Simulation summary

At the DFT-r2SCAN level, a perfect crystal of bcc Mo (pulled normal to (112) at 0 K with the lateral lattice held and no shear, in its smallest cell, which allows no slip) shows a mean lateral stress (at the highest normal stress, tension positive) of 31.4 GPa.
According to PBEsol ΔSCF on r2SCAN geometries, a pair made of nitrogen at the oxygen position and interstitial zinc in zinc oxide (ZnO) (charge +1, atom: O with 5 Zn at 2.01 to 2.32 Å, 2.3 Å from the defect) (remark: such values missed their lab check) has a core-level O 1s binding-energy shift (relative to the perfect crystal) of 0.53 eV.
At the transition-state theory on ωB97M-V//r2SCAN+rVV10 level, the reaction N-H* + MoO2Cl2 → N-MoO2Cl* + HCl at a full inhibitor layer of methanesulfonic acid (bound by MeSO3H + NH2* → CH3SO3* + NH3; 3.4 per nm²), less one molecule per cell, on a-Si<sub>3</sub>N<sub>4</sub> slab terminated by NH<sub>2</sub> (4.3 nm⁻²) and NH (4.3 nm⁻²) (1.16 nm² surface unit cell, gas-phase pressure of 10 Pa) (remark: not checked against measurements; its edge-sharing tetrahedra may be unusually reactive; one patch of a glass that a learned potential made; the slab has a lower form; with estimated vibrations) shows a Arrhenius activation energy of the reaction from the adsorbed state (400 °C) of 1.73 eV, a log10 of the rate constant of the reaction from the adsorbed state in s⁻¹ (400 °C) of 0.3, a log10 of the reverse rate constant in s⁻¹ (400 °C) of 6.4 and a log10 of the reaction probability per collision (400 °C) of -9.9.
According to rev-vdW-DF2, the reaction Ir(CH2CHCHCH2)(Cp)* + O* → Ir(CH2CHCHCH2)* + cyclo[CH(O)CHCHCHCH]* on Ir(111) (remark: this method puts whole depositions too far uphill) has a reaction energy (each species adsorbed separately) of -2.54 eV.
According to CCSD(T)//ωB97X-D3(BJ), gaseous YF3 (name: yttrium trifluoride) has an adiabatic ionization energy of 12.63 eV.
At the PBEsol on rescaled r2SCAN geometries level, a free-standing 1.09 nm thick (010) film of TiSi in Pnma (6 atomic layers) (remark: this method missed its lab check on elements' work functions) shows a work function of 4.01 eV.
According to detailed balance with unit sticking on rev-vdW-DF2, Ta(CH3O)5 adsorbed on Si-terminated TaSi2(10-12) (remark: this method missed its lab check on binding energies) has a log10 of the desorption rate constant in s⁻¹ (200 °C) of 3.9, a log10 of the desorption rate constant in s⁻¹ (300 °C) of 7.0 and a log10 of the desorption rate constant in s⁻¹ (400 °C) of 9.1.
At the B2GP-PLYP-D3(BJ)//ωB97X-D3(BJ) level, the appearance of H⁺ from gaseous SiH<sub>2</sub>FCl under electron impact (co-products: SiHFCl + 2 e⁻) (remark: not checked against measurements) shows a thermochemical threshold energy at 0 K of 17.48 eV.
At the r2SCAN+rVV10 level, polar orthorhombic (Pca21) ZrO<sub>2</sub> with Nd on 12.5% of the cation sites and compensating vacancies on 3.12% of the O sites (no applied stress, one SQS realization with cell contents Zr<sub>28</sub>Nd<sub>4</sub>O<sub>62</sub>) (remark: not checked against measurements; the polar phase is strongly distorted) shows a Hill bulk modulus of 198 GPa and a Hill shear modulus of 85 GPa.
At the rev-vdW-DF2 level, AlMe2Cl on clean Ru(0001) (coverage 0.99 per nm², reacted: split into AlCH3 (on Ru), CH3 (on Ru) and Cl (on Ru), 1 Al-C and 1 Al-Cl bonds opened) (remark: the same calculation in r2SCAN+rVV10 missed its lab check; counts from the monomer, though the vapour can be largely dimers; other products may be lower) shows a reactive adsorption energy from the gas (negative if exothermic) of -2.90 eV.
According to r2SCAN-D4//PBE0-D3(BJ), the gas-phase reaction VCl4 + H2O → VCl3(OH) + HCl (remark: not checked against measurements) has a reaction enthalpy at 298 K of 9.1 kJ/mol.
According to DFT-PBEsol, polar orthorhombic (Pca21) HfO2 with Si on 6.25% of the cation sites ((001) film at -2% biaxial strain, one quasi-random Hf30Si2O64 cell, uniform polarization reversal with oxygen crossing the cation planes, through Pbcm) (remark: not checked against measurements) has a switching barrier of 153.9 meV per formula unit, an energy of the reversed state relative to the start, with the dopants left in place of 0.4 meV per formula unit and a spontaneous polarization (half the charge switched along c) of 76.2 μC/cm².